Calculated properties

With r2SCAN + Kubo-Greenwood on PBEsol geometries, we obtain for randomly distributed substitutional F on N sites in trigonal Ta2N (tantalum heminitride) (P-3m1, trigonal) (mean over directions with stationary atoms, defect-to-lattice-site ratio 3.0:100, or 9% of the nitrogen positions) (remark: many defects may have changed form on relaxing) a ρ0 of 65.6 uOhm cm and a residual electrical resistivity normalized by defect concentration of 22 μΩ cm per % of sites. With LDA + Kubo-Greenwood on PBEsol geometries, we obtain for F atoms dispersed at random in the lattice interstices of tetragonal CuAl2 (copper dialuminide) (I4/mcm, tetragonal) (defect-to-lattice-site ratio 11.9:100, frozen ions, orientationally averaged) (remark: not checked against measurements; a cell changed shape, which a film might not allow) a ρ0 of 42.3 uOhm cm and a residual electrical resistivity normalized by defect concentration of 3.6 μΩ cm per % of sites. With PBEsol + Kubo-Greenwood, we obtain for Si lattice sites left vacant at random in orthorhombic Ni2Si (dinickel silicide) (Pnma, orthorhombic) (Mott two-current model, 12.0 in every 100 lattice sites, equivalent to 36% of Si sites, spins initialized ferromagnetically, lattice vibrations neglected, direction-averaged) (remark: spin mixing could raise it; the lattice partly rebuilt itself on relaxing; not fully relaxed) a ρ0 of 103 uOhm cm and a residual electrical resistivity normalized by defect concentration of 8.6 μΩ cm per % of sites. Calculations on randomly distributed substitutional Hf on Al sites in cubic Al (aluminium) (Fm-3m, cubic) (defect-to-lattice-site ratio 12.0:100, frozen ions, orientationally averaged) with PBEsol + Kubo-Greenwood yield a ρ0 of 60.4 uOhm cm and a residual electrical resistivity normalized by defect concentration of 5.0 μΩ cm per % of sites. With r2SCAN + Kubo-Greenwood on PBEsol geometries, we obtain for randomly distributed substitutional Zn on W sites in cubic W (wolfram) (Im-3m, cubic) (defect-to-lattice-site ratio 3.0:100, frozen ions, orientationally averaged) (remark: spin-orbit coupling, which is left out, would probably raise it) a ρ0 of 25.8 uOhm cm and a residual electrical resistivity normalized by defect concentration of 8.6 μΩ cm per % of sites. With LDA + Kubo-Greenwood on PBEsol geometries, we obtain for Al lattice sites left vacant at random in cubic Zr3Al (Pm-3m, cubic) (mean over directions with stationary atoms, defect-to-lattice-site ratio 5.8:100, or 23% of the aluminum positions) (remark: the extrapolation to zero broadening is over 20% unsure; may be somewhat high, as the method gives the perfect crystal a resistivity too) a ρ0 of 50.8 uOhm cm and a residual electrical resistivity normalized by defect concentration of 8.8 μΩ cm per % of sites. With PBEsol + Kubo-Greenwood, we obtain for randomly distributed substitutional Ru on Rh sites in cubic Rh (metallic rhodium) (Fm-3m, cubic) (defect-to-lattice-site ratio 5.8:100, frozen ions, orientationally averaged) (remark: the extrapolation to zero broadening is over 20% unsure) a ρ0 of 2.8 uOhm cm and a residual electrical resistivity normalized by defect concentration of 0.49 μΩ cm per % of sites. With PBEsol + Kubo-Greenwood, we obtain for randomly distributed substitutional Sb on Al sites in cubic RuAl (ruthenium monoaluminide) (Pm-3m, cubic) (mean over directions with stationary atoms, defect-to-lattice-site ratio 6.1:100, or 12% of the aluminum positions) (remark: the extrapolation to zero broadening is over 20% unsure) a ρ0 of 3.1 uOhm cm and a residual electrical resistivity normalized by defect concentration of 0.51 μΩ cm per % of sites. Calculations on randomly distributed substitutional Ti on Sc sites in cubic Al3Sc (scandium trialuminide) (Pm-3m, cubic) (mean over directions with stationary atoms, defect-to-lattice-site ratio 5.8:100, or 23% of the scandium positions) with r2SCAN + Kubo-Greenwood on PBEsol geometries (remark: the extrapolation to zero broadening is over 20% unsure) yield a ρ0 of 9.8 uOhm cm and a residual electrical resistivity normalized by defect concentration of 1.7 μΩ cm per % of sites. Calculations on O atoms dispersed at random in the lattice interstices of trigonal Ni2Al3 (P-3m1, trigonal) (3.0 per 100 lattice sites, begun near sites of Ni, with those atoms pushed between the sites instead, atoms at rest, averaged over directions) with PBEsol + Kubo-Greenwood (remark: not checked against measurements; not fully relaxed) yield a ρ0 of 67.5 uOhm cm and a residual electrical resistivity normalized by defect concentration of 22 μΩ cm per % of sites. With PBEsol + Kubo-Greenwood, we obtain for randomly distributed substitutional Co on Cu sites in cubic Cu (copper) (Fm-3m, cubic) (concentration of 2.9 per 100 lattice sites, magnetic moments initialized parallel, no lattice vibrations, isotropic average, spin-up and spin-down channels conducting in parallel) (remark: spin mixing could raise it severalfold; functionals differ widely on it; a cell was relaxed with other moments than it ended with) a ρ0 of 2.9 uOhm cm and a residual electrical resistivity normalized by defect concentration of 1.0 μΩ cm per % of sites. With LDA + Kubo-Greenwood on PBEsol geometries, we obtain for the amorphous phase of Ru36Mo24N40 (prepared by melt quenching, static atoms) (remark: the same calculation in r2SCAN missed its lab check on glasses; some light atoms bonded to each other; not fully relaxed; a learned potential made the glass) a ρ_res of 186 uOhm cm.